{"formula": "Rb4Th2P6Se18", "sg": "#2", "case": "Va_P, 2i site at (0.22, 0.09, 0.85)", "xc": "HSE", "transition level above valence band (+1/-1) [eV]": 1.30, "transition level below conduction band (+1/-1) [eV]": 1.03}
{"formula": "Ag3SeF2", "sg": "#71", "case": "(010) face, top layer Ag3SeF2, then Ag3SeF2", "xc": "r²SCAN", "outer atoms move out from slab middle (Se) [Å]": -0.02, "outer atoms move out from slab middle (F) [Å]": 0.21}
{"formula": "Na2KP3O9", "sg": "#2", "case": "N_O, 2i site at (0.15, 0.87, 0.35)", "xc": "r²SCAN with HSE06 band edges", "zero phonon line (electron capture at charge 0) [eV]": 4.58, "relaxation energy (electron capture at charge 0) [eV]": 1.45, "mean phonon energy (electron capture at charge 0) [meV]": 80, "lower bound on the Huang Rhys factor (electron capture at charge 0)": 18.1, "classical barrier to nonradiative capture (electron capture at charge 0) [eV]": 1.68, "emission peak if radiative (electron capture at charge 0) [eV]": 3.13}
{"formula": "ordered Sr0.5Ca0.5MnO3", "sg": "#26", "case": "(010) face, top layer 2 O, then O", "xc": "r²SCAN+U", "outer atoms move out from slab middle (O) [Å]": -0.19}
{"formula": "Y3LaO6", "sg": "#206", "case": "(110) face, top layer O, then YO, O and 2 La, from the bulk band edges", "xc": "r²SCAN", "ionization potential [eV]": 4.6}
{"formula": "Ta4SrO11", "sg": "#182", "case": "(10-12) face, top layer O, then Ta2O, O and 5 O, from the bulk band edges", "xc": "HSE", "electron affinity [eV]": 2.8}
{"formula": "willemite (zinc silicate)", "case": "(10-11) face, top layer O (out of ZnO), then Zn, Zn, O, Si, 2 O (out of 3 O) and 3 O and, on the other side, top layer O (out of 3 O), then Zn, Si, O, Zn (out of ZnO) and 2 O", "xc": "r²SCAN", "mean surface energy [J/m²]": 1.35, "filled surface states above valence top [eV]": 0.79, "mean tensile surface stress averaged over directions [N/m]": -0.1}
{"formula": "CoSr2N2", "sg": "#139", "case": "(001) face, top layer Sr, then N, from the bulk band edges", "xc": "r²SCAN", "electron affinity [eV]": 1.6}
{"formula": "K2Mo2O7 (potassium dimolybdate)", "sg": "#2", "case": "(001) face, top layer O, then K", "xc": "r²SCAN", "surface energy [J/m²]": 0.2}
{"formula": "α-quartz silicon dioxide", "case": "B_Si-Va_O pair", "xc": "HSE", "transition level above valence band (+1/0) [eV]": 4.62, "transition level below conduction band (+1/0) [eV]": 3.16, "transition level above valence band (0/-1) [eV]": 5.24, "transition level below conduction band (0/-1) [eV]": 2.55}
{"formula": "breyite (CaSiO3)", "sg": "P-1", "case": "(100) surface, ending in O (out of CaO) over O, Ca (out of CaO) and SiO, from the bulk band edges", "xc": "HSE", "ionization potential [eV]": 8.6}
{"formula": "Ni9Y2La", "sg": "#166", "case": "(10-11) face, top layer Ni, then Y", "xc": "r²SCAN", "work function [eV]": 3.4}
{"formula": "ordered Hf0.5Zr0.5O2", "sg": "#7", "case": "La_Hf-W_Hf pair, atomically ordered alloy", "xc": "HSE", "remark": "some electrons of La_Hf–W_Hf(-4) may be the host's own", "net spin moment (charge -4) [μB]": 1}
{"formula": "YSeF (yttrium fluoroselenide)", "sg": "#11", "case": "Y_i", "xc": "r²SCAN with HSE06 band edges", "transition level above valence band (0/-1) [eV]": 3.01, "transition level below conduction band (0/-1) [eV]": 0.04, "transition level above valence band (-1/-2) [eV]": 3.05, "transition level below conduction band (-1/-2) [eV]": 0.00}
{"formula": "chalcopyrite BeSnAs2", "sg": "I-42d", "case": "C on As's site, in the growth that favours it most", "xc": "r²SCAN with HSE06 band edges", "formation energy with Fermi level at valence band top (charge 0) [eV]": 2.85, "formation energy with Fermi level at valence band top (charge -1) [eV]": 2.88}
{"formula": "La2MgPtO6", "sg": "P21/c", "case": "Mg vacancy", "xc": "DD-RSH-CAM", "remark": "further charges may be stable", "transition level above valence band (-1/-2) [eV]": 0.87, "transition level below conduction band (-1/-2) [eV]": 4.17}